Simulation summary

compound	space group	case	functional	calculated direct gap Eg,dir [eV]
Hg3SSe2	P3m1	under uniaxial strain of +1% in the [0001] direction	CAM-B3LYP	2.206
InGaAl8As4P6	Pm	ε_biax = -0.75% in the (001) plane	GLLB-SC	2.345